amorphous In-Ga-Zn oxide (In:Ga:Zn = 2:1:2), nearest metal to an H on metal at an O vacancy holding one H (charge +1) by LAK on r²SCAN geometries (remark: such values missed their lab check; a learned potential made the glass; some sites include a lasting rearrangement of the glass) => ⁶⁷Zn QCC magnitude (C_Q), avg. of 8 sites where the metal is Zn 21.7 MHz, min abs(C_Q) of ⁶⁷Zn over 8 sites where the atom is Zn 16.3 MHz, max abs(C_Q) of ⁶⁷Zn over 8 sites where the atom is Zn 28.4 MHz, ⁶⁷Zn NQCC (C_Q) magnitude scatter (1σ, N = 8 Zn sites) 4.4 MHz, mean absolute ⁷¹Ga quadrupolar coupling constant C_Q over 9 sites where that atom is Ga 15.3 MHz, ⁷¹Ga QCC magnitude (C_Q), min. of 9 sites where the metal is Ga 6.8 MHz
a-InZnO (In:Zn = 1:5), nearest metal to an H on metal at interstitial H (charge -1) by HSE06 on r²SCAN geometries (remark: such values missed their lab check; a learned potential made the glass; some sites aren't minima in HSE06; some sites include a lasting rearrangement of the glass; most sites probably have a lower form) => ⁶⁷Zn QCC magnitude (C_Q), avg. of 22 sites where the metal is Zn 20.3 MHz, min abs(C_Q) of ⁶⁷Zn over 22 sites where the atom is Zn 8.2 MHz, max abs(C_Q) of ⁶⁷Zn over 22 sites where the atom is Zn 31.4 MHz, ⁶⁷Zn NQCC (C_Q) magnitude scatter (1σ, N = 22 Zn sites) 6.9 MHz, mean magnitude of the nuclear quadrupole coupling constant C_Q of ⁶⁷Zn over the 19 sites bonded to 3 O and 1 H 19.3 MHz, mean magnitude of the nuclear quadrupole coupling constant C_Q of ⁶⁷Zn over the 3 sites bonded to 4 O and 1 H 26.1 MHz